Formula; Symmetry; System; Theory; Remark; Result
bare rutile GeO2(110); -; ordered monolayer of the thiol C4H10S (R-SH → RS* + H*, R = butyl, H* on a surface anion), 2.8 molecules per nm², 1 per cell; r2SCAN+rVV10 on rev-vdW-DF2 geometries; "not checked against measurements; sensitive to the slab's thickness"; per-molecule reaction energy ΔEr (from the uncoated surface and gaseous reactant, ΔEr < 0 favorable) -1.92 eV
As1 In1; F-43m; in biaxial tension in (111), equal strains in the plane, free along its normal; DFT (r2SCAN); -; minimum acoustic tensor eigenvalue ρv² under 16% biaxial strain 8.0 GPa
hexagonal GaN; -; complex formed by iron on the gallium site and indium on the gallium site, charge +1, spin 2, about Cs symmetry, nucleus: Ga with 4 N at 1.94 to 1.98 Å, 3.17 Å from the atom with the most spin, mean of 2 alike; PBEsol on HSE06 geometries; -; "e²qQ/h for ⁶⁹Ga 11.5 MHz; Voronoi atomic spin population ρ 0.012 electrons"
outward diffusion of C at the Mo(111) surface; -; 1.9 C atoms/nm², from its most stable site 2.15 to 4.3 Å deep to that up to 2.15 Å deep; RPBE on rescaled rev-vdW-DF2 geometries; the same calculation in rev-vdW-DF2 missed its lab check; overall energy barrier without zero-point correction 1.60 eV
bare Ti(0001); -; ordered monolayer of the thiol C10H5F17S (R-SH → RS* + ½ H2, R = 1H,1H,2H,2H-perfluorodecyl); r2SCAN+rVV10 on rev-vdW-DF2 geometries; "this kind of calculation missed its lab check; r2SCAN+rVV10's magnetism here may be an artefact; at one density or more, without spin, though the layer may be magnetic"; optimal packing density among 2.25, 2.69 and 3.37 (lowest energy per molecule) 2.25 molecules/nm²
surface-fluorinated monoclinic ZrO2(-111) (F coverage: 18.0 atoms/nm²); -; "reaction ZrH* + 3 F* → Zr vacancy + ZrHF3(g) at a top Zr atom (originally bonded to 6 F; already out on the surface, 6.4 Å from its lattice site), in a rebuilt form of the surface, 1.33 nm² cell"; ωB97M-V//r2SCAN+rVV10; "not checked against measurements; includes a rearrangement of the surface; the surface has many rebuilt forms, and lower ones may exist; the surface is metastable, as it has a lower form"; E_des of the etch product 2.61 eV
gaseous CF3OCHF2; -; name: difluoromethyl trifluoromethyl ether; G0W0@ωB97X-D3(BJ)//ωB97X-D3(BJ); not checked against measurements; "BE of occupied level 8 (levels counted from the highest, degeneracies grouped) 20.3 eV; BE of occupied level 9 (levels counted from the highest, degeneracies grouped) 21.7 eV; BE of occupied level 10 (levels counted from the highest, degeneracies grouped) 22.1 eV; BE of occupied level 11 (levels counted from the highest, degeneracies grouped) 23.7 eV; BE of occupied level 12 (levels counted from the highest, degeneracies grouped) 25.7 eV; BE of occupied level 13 (levels counted from the highest, degeneracies grouped) 34.3 eV"
the reaction Rh(acac)(CO)2* + O* → Rh(acac)(CO)* + CO2* on Rh(100); -; acac: acetylacetonate; r2SCAN+rVV10//rev-vdW-DF2; the same calculation in rev-vdW-DF2 missed its lab check; activation energy relative to the separately adsorbed reactants 1.92 eV